Simulation summary

| Formula | Symmetry | Case | Functional | Remark | Result |
|---|---|---|---|---|---|
| Fr2ZnCdAs2 | P-6m2 | +0.5% biaxial strain in the (0001) plane | r2SCAN+D4+SOC | - | cell volume per atom 33.9 Å3/atom |
| CuRu2Co | P4/mmm | - | DFT (PBEsol) | - | length of lattice vector a 2.570 Å; c lattice constant 7.346 Å; mass per unit volume 11.11 g/cm3; average nearest-neighbor distance ⟨dNN⟩ 2.538 Å |
| VPt3 | P63/mmc | - | hybrid DFT (HSE06) | doubtful: the run may have ended in a false, metastable or unconverged electronic or spin state | VRH shear modulus G 57.04 GPa; isotropic Young's modulus in the Voigt–Reuss–Hill (VRH) scheme 157.1 GPa; total energy with respect to the Pm-3m structure 127.9 meV per atom |
| CrGd2O6 | I-42m | - | hybrid DFT (HSE06) | - | magnetic moment 1.56 μ_B/atom |
| HfNi4Si3 | Cmm2 | - | WC | - | density of states within about 0.2 eV of the Fermi energy 0.385 states/eV per atom |
| NiSiP2 | P-4m2 | C222 order | PET-OMat-S (machine-learned potential) | - | total-energy difference E − E(ordered P-4m2) -0.541 meV per atom |
| La4PTe2O | P2/m | - | MACE-MPA-0 (machine-learned potential) | without LO-TO splitting | highest optical phonon frequency at Γ 263 cm^-1 |
| AlB2 | P6/mmm | +3% uniaxial strain along [11-20], other dimensions held | hybrid DFT (HSE06) | - | density of states within about 0.2 eV of the Fermi energy 0.105 states/eV per atom; E_strain 13.90 meV per atom; uniaxial stress (+ tensile, − compressive) 17.08 GPa |
| CuNi2Co3 | P3m1 | - | DFT (PBEsol) | - | cell volume per atom 10.5 Å3/atom |
| V9O17 | P-1 | +1.5% biaxial strain in the (001) plane, other dimensions held | DFT (r2SCAN) | doubtful: the cells may differ in a second way, such as a distortion that only some of them made, so their differences needn't come from the stated change | calculated band gap 0.00 eV |
| TaP | I4_1md | +1.6% uniaxial strain along [110], other dimensions held | DFT (PBEsol) | - | E_strain 5.837 meV per atom; uniaxial stress (+ tensile, − compressive) 7.402 GPa |
| Pt7Ta6 | R-3m | - | DFT (r2SCAN) | - | mass per unit volume 18.92 g/cm3; average nearest-neighbor distance ⟨dNN⟩ 2.685 Å; length of lattice vector a 5.196 Å; c lattice constant 27.60 Å; average first-shell bond length around the Pt site 2.799 Å |
| LuGa2Al4P7 | Imm2 | at 1 GPa | vdW-DF | - | calculated lowest direct bandgap 1.426 eV |
| NbTaBa2O6 | P4/mmm | - | DFT (r2SCAN) | - | length of lattice vector a 5.800 Å; c lattice constant 4.098 Å; mass per unit volume 7.764 g/cm3; average nearest-neighbor distance ⟨dNN⟩ 2.206 Å |
| IrWO4 | Cmmm | - | DFT (r2SCAN) | - | maximum first-shell bond length around tungsten 2.013 Å |
| C6H14Se5 | C2 | at 3 GPa | DFT (r2SCAN) | - | electron band mass 0.88 m0 |